Calculated properties

compound	space group	case	method	remark	result
ZnAl$_2$SiAs$_4$(210) surface	Pmn2$_1$	slab: large	the study of adsorption in HSE06 (starting from r2SCAN's structures)	-	adsorption energy of H by HSE06 -0.13 eV
PtIn(100) surface	C2/m	-	the study of adsorption in HSE06 (starting from r2SCAN's structures)	-	adsorption energy of H by HSE06 -0.59 eV; adsorption energy of S by HSE06 -0.51 eV; adsorption energy of H less that of S by HSE06 -0.09 eV
Hf$_3$TaSi$_4$As$_4$(001) surface	P4mm	-	the study of adsorption in HSE06 (starting from r2SCAN's structures)	-	adsorption energy of H by HSE06 -0.50 eV; adsorption energy of OH by HSE06 0.17 eV; adsorption energy of H less that of OH by HSE06 -0.67 eV
Cu5S3	P63/mmc	(0001) surface	the study of adsorption in HSE06 (starting from r2SCAN's structures)	-	adsorption energy of H by HSE06 -0.36 eV
Y$_{17}$Fe$_6$SbO$_{36}$(010) surface	P1	slab: large	the study of adsorption in HSE06 (starting from r2SCAN's structures)	-	adsorption energy of H by HSE06 -0.83 eV
Rb3AsSe4	Pnma	(001) surface, slab: large	the study of adsorption in HSE06 (starting from r2SCAN's structures)	-	adsorption energy of H by HSE06 0.60 eV
ZrGa$_2$(100) surface	Cmmm	-	the study of adsorption in HSE06 (starting from r2SCAN's structures)	-	adsorption energy of H by HSE06 -0.07 eV; adsorption energy of N by HSE06 -0.65 eV; adsorption energy of H less that of N by HSE06 0.58 eV
Rh$_2$Pt$_4$Si$_3$(001) surface	I4/mmm	-	the study of adsorption in HSE06 (starting from r2SCAN's structures)	-	adsorption energy of H by HSE06 -0.47 eV; adsorption energy of S by HSE06 -0.86 eV; adsorption energy of H less that of S by HSE06 0.39 eV
MgCd$_2$O$_3$(01$\bar{1}$2) surface	P$\bar{3}$m1	slab: large	the study of adsorption in HSE06 (starting from r2SCAN's structures)	at this coverage	adsorption energy of H by HSE06 -0.17 eV
Cs$_3$VSe$_4$(010) surface	Pnma	slab: large	the study of adsorption in HSE06 (starting from r2SCAN+rVV10's structures)	-	adsorption energy of H by HSE06 0.15 eV
Bi$_{10}$Cu$_{11}$Sb$_2$S$_{23}$(001) surface	Pm	-	the study of adsorption in HSE06 (starting from r2SCAN's structures)	-	adsorption energy of H by HSE06 -0.10 eV; adsorption energy of S by HSE06 -0.19 eV; adsorption energy of H less that of S by HSE06 0.09 eV
MgTi$_4$VC$_4$N$_2$(10$\bar{1}$4) surface	P$\bar{3}$m1	-	the study of adsorption in HSE06 (starting from r2SCAN's structures)	-	adsorption energy of H by HSE06 -0.71 eV; adsorption energy of Cl by HSE06 -0.61 eV; adsorption energy of H less that of Cl by HSE06 -0.11 eV